- Zr₃CN₂ in P-3m1, no. 164: WC (remark: doubtful: it includes the strain energy of another functional's geometry) ΔE relative to the C2/m ordered structure (44% unlike pairs) 8.676 meV atom⁻¹